Calculated properties

Ba2CdB2O6 (C2/m) | N12 | calculated E_g (direct): 3.512 eV
ordered Mg0.75Hg0.25S (Cmmm) | HSE06 | calculated E_g (direct): 1.050 eV